Simulation summary

Calculations on the Σ9 (114)[1-10] symmetric tilt grain boundary in rock-salt ZrN with DFT-r2SCAN yield a minimum N-N distance of 2.88 angstrom, a minimum N–Zr separation of 2.07 angstrom and a minimum Zr-Zr distance of 3.08 angstrom. Calculations on the Σ11 (113)[1-10] symmetric tilt grain boundary in rock-salt TiN with DFT-r2SCAN yield a minimum N-N distance of 2.84 angstrom, a minimum N–Ti separation of 1.88 angstrom and a minimum Ti-Ti distance of 2.81 angstrom.